Simulation summary

Task: estimate the PBEsol result for the solute W on the (111) surface of Cu in Fm-3m (unreconstructed, with the A step (close-packed, with a square microfacet), on the vicinal (557) surface with terraces 12.4 Å wide, one W per 7.6 Å of step, with W in place of a top-layer Cu atom in the terrace's middle).
Answer: magnetic moment of W 0.0 μB